compound	system	functional	remark	result
amorphous In2O3	reaction In-O + H2O → In-OH + H-O of one molecule with one In-O bond, at one 2.23 Å bond picked as typical, with the attacked In bonded to 6 O, and the leaving O to 4 In at angles of 101°, 103° and 114° to the bond	PBE0-D3(BJ) on r2SCAN+rVV10 geometries	a learned potential made the glass	calculated electronic gap of the cell at k = 0 before the gas molecule enters 2.91 eV; calculated HOMO–LUMO gap of the reactant-complex cell at Γ 2.98 eV; calculated Γ-point band gap of the cell at the transition state 2.86 eV; calculated zone-center band gap of the reacted supercell 2.83 eV
gaseous SnF⁻	triplet, anion of: tin monofluoride	ωB97X-D3(BJ)	-	r(Sn-F) 2.041 angstrom